clean W(110), surface W atom (bonded to 10 W, and to O of the adsorbate; 0.1 Å above the adsorbate-free surface's top heavy atom; one of 2 alike) beside intact adsorbed Mo(CO)6, surface concentration Γ = 0.88 nm⁻² by r2SCAN on r2SCAN+rVV10 geometries (remark: at best metastable, as a reacted form is lower) -> Bader charge of W (ground state) 0.23 e, Bader charge of W (with the core hole, counting its charge) -0.32 e